{"formula": "wurtzite AlN", "sg": "P6_3mc, hexagonal", "case": "point defect O_i, charge -1, spin 1/2, about Cs symmetry, nucleus: Al with 4 N at 1.77 to 1.91 Å, 1.77 Å from the atom with the most spin", "xc": "HSE", "remark": "this charge is never the stable one; the isotropic part lacks core polarization", "principal ²⁷Al hyperfine value (smallest in size) [MHz]": -24.2, "principal ²⁷Al hyperfine value (middle in size) [MHz]": -30.2, "principal ²⁷Al hyperfine value (largest in size) [MHz]": -31.0}
{"formula": "theta-Al2O3", "case": "V_Al–V_O center, charge +2, spin 3/2, on the Al site with 4 O at a mean 1.77 Å and the O site with 3 Al at a mean 1.83 Å, about Cs symmetry, nucleus: Al with 4 O at 1.75 to 1.80 Å, 3.39 Å from the atom with the most spin, mean of 2 alike", "xc": "HSE", "remark": "the ground state is unsure; the isotropic part lacks core polarization", "principal ²⁷Al hyperfine value (smallest in size) [MHz]": -4.52, "principal ²⁷Al hyperfine value (middle in size) [MHz]": -5.13, "principal ²⁷Al hyperfine value (largest in size) [MHz]": -5.54}